We ran SevenNet-0 (machine-learned potential) on Sc2TiGaO in P4/mmm (remark: doubtful: it relaxed to a cell whose proportions differ from the given one's by over 8%) and found that its elastic constant C44 is 40.99 GPa, its Poisson's ratio (Hill average) is 0.270, its longitudinal speed of sound in a polycrystal is 5.957 km/s, its transverse speed of sound in a polycrystal is 3.342 km/s and its elastic Debye temperature is 441.3 K.
When intermetallic InNiSn in F-43m is calculated with GGA-PBEsol, the elastic constant C44 is 40.54 GPa, the Drude plasma energy (mean over directions) is 6.818 eV, the resistivity times mean free path, ρλ (mean over directions) is 10.75 10⁻¹⁶ Ω m², the Poisson's ratio (Hill average) is 0.299, the longitudinal speed of sound in a polycrystal is 4.262 km/s and the transverse speed of sound in a polycrystal is 2.283 km/s.
When Na3UO4 in I4/mmm is calculated with MACE-MPA-0 (machine-learned potential), the elastic constant C44 is 46.36 GPa, the Poisson's ratio (Hill average) is 0.235, the longitudinal speed of sound in a polycrystal is 4.768 km/s, the transverse speed of sound in a polycrystal is 2.806 km/s and the elastic Debye temperature is 384.6 K.
We ran HISS on Ni<sub>6</sub>SiAs in P4/mmm and found that its elastic constant C44 is 103.4 GPa, its Poisson's ratio (Hill average) is 0.320, its longitudinal speed of sound in a polycrystal is 6.356 km/s, its transverse speed of sound in a polycrystal is 3.269 km/s and its elastic Debye temperature is 497.4 K.
When Sc<sub>2</sub>InYN<sub>4</sub> (scandium indium yttrium nitride) in R3m is calculated with PET-OMat-S (machine-learned potential), the elastic constant C44 is 88.70 GPa, the Poisson's ratio (Hill average) is 0.248, the longitudinal speed of sound in a polycrystal is 7.395 km/s, the transverse speed of sound in a polycrystal is 4.282 km/s and the elastic Debye temperature is 606.9 K.
We ran MACE-MPA-0 (machine-learned potential) on MnZnSn<sub>2</sub>O<sub>6</sub> (manganese zinc tin oxide) in R3 and found that its elastic constant C44 is 25.48 GPa, its Poisson's ratio (Hill average) is 0.370, its longitudinal speed of sound in a polycrystal is 5.714 km/s, its transverse speed of sound in a polycrystal is 2.599 km/s and its elastic Debye temperature is 378.3 K.
When In<sub>3</sub>P<sub>2</sub>Sb in P-4m2 is calculated with PET-MAD-S 1.6+D3(BJ) (machine-learned potential), the elastic constant C44 is 35.31 GPa, the Poisson's ratio (Hill average) is 0.305, the Vickers hardness (empirical estimate) is 3.978 GPa, the longitudinal speed of sound in a polycrystal is 4.249 km/s, the transverse speed of sound in a polycrystal is 2.251 km/s and the elastic Debye temperature is 246.3 K.
When KTlGe (potassium thallium germanide) in P-6m2 is calculated with MACE-MPA-0 (machine-learned potential), the elastic constant C44 is 7.00 GPa, the Poisson's ratio (Hill average) is 0.286, the longitudinal speed of sound in a polycrystal is 2.451 km/s, the transverse speed of sound in a polycrystal is 1.341 km/s and the elastic Debye temperature is 136.2 K.
We ran SevenNet-l3i5 (machine-learned potential) on MoFe2GaN in P4/mmm and found that its elastic constant C44 is 54.13 GPa, its Poisson's ratio (Hill average) is 0.367, its longitudinal speed of sound in a polycrystal is 6.489 km/s, its transverse speed of sound in a polycrystal is 2.975 km/s and its elastic Debye temperature is 443.2 K.
We ran GGA-PBEsol on In<sub>2</sub>Ga<sub>4</sub>As<sub>3</sub>Sb<sub>3</sub> in P3m1 and found that its elastic constant C44 is 26.23 GPa, its Poisson's ratio (Hill average) is 0.270, its Vickers hardness (empirical estimate) is 4.470 GPa, its longitudinal speed of sound in a polycrystal is 4.120 km/s, its transverse speed of sound in a polycrystal is 2.312 km/s and its elastic Debye temperature is 253.9 K.
When In4Al3P2Sb5 in R3m is calculated with MACE-MPA-0 (machine-learned potential), the elastic constant C44 is 17.08 GPa, the Poisson's ratio (Hill average) is 0.320, the Vickers hardness (empirical estimate) is 2.970 GPa, the longitudinal speed of sound in a polycrystal is 3.961 km/s, the transverse speed of sound in a polycrystal is 2.039 km/s and the elastic Debye temperature is 217.9 K.
When KCu<sub>2</sub>SbSe<sub>4</sub> in I-42m is calculated with HSE, the elastic constant C44 is 9.47 GPa, the Poisson's ratio (Hill average) is 0.396, the longitudinal speed of sound in a polycrystal is 3.171 km/s, the transverse speed of sound in a polycrystal is 1.315 km/s and the elastic Debye temperature is 148.0 K.
We ran PET-OMat-S (machine-learned potential) on YCu<sub>3</sub>P (yttrium copper phosphide) in P4mm and found that its elastic constant C44 is 60.95 GPa, its Poisson's ratio (Hill average) is 0.297, its longitudinal speed of sound in a polycrystal is 5.157 km/s, its transverse speed of sound in a polycrystal is 2.773 km/s and its elastic Debye temperature is 369.9 K.
When MgIn<sub>2</sub>P<sub>2</sub> (magnesium indium phosphide) in P6<sub>3</sub>/mmc is calculated with PET-OMat-S (machine-learned potential), the elastic constant C44 is 18.54 GPa, the Poisson's ratio (Hill average) is 0.292, the longitudinal speed of sound in a polycrystal is 4.459 km/s, the transverse speed of sound in a polycrystal is 2.415 km/s and the elastic Debye temperature is 280.7 K.
We ran DFT-LDA on CdInPTe in R3m and found that its elastic constant C44 is 18.06 GPa, its Poisson's ratio (Hill average) is 0.330, its longitudinal speed of sound in a polycrystal is 3.906 km/s, its transverse speed of sound in a polycrystal is 1.968 km/s and its elastic Debye temperature is 215.2 K.
We ran SevenNet-0 (machine-learned potential) on K<sub>2</sub>Cd<sub>2</sub>F<sub>4</sub>BrCl in I4mm and found that its elastic constant C44 is 2.86 GPa, its Poisson's ratio (Hill average) is 0.376, its longitudinal speed of sound in a polycrystal is 3.088 km/s, its transverse speed of sound in a polycrystal is 1.375 km/s and its elastic Debye temperature is 160.8 K.